Computed values

Crystal	Space group	System	Functional	Result	observed
L12 Ni3Pd	-	-	LDA	lowest optical phonon at the zone centre (negative if imaginary) 175.2 cm⁻¹	-
SnSTe	F-43m	-	PBEsol	lowest optical phonon at the zone centre (negative if imaginary) 34.85 cm⁻¹	-
ordered Mg0.6Zn0.4S0.2Te0.8	Cm, monoclinic	with the lattice vectors of Cd3Zn2STe4	r2SCAN	lowest optical phonon at the zone centre (negative if imaginary) 48.34 cm⁻¹	-
stannite Cu2MnSnSe4	I-42m, tetragonal	biaxially strained by -1% in the (001) plane	optB88-vdW	calculated band gap 0.0 eV	unstrained Cu2MnSnSe4 (kesterite, I-4): band gap 0.88 eV (direct)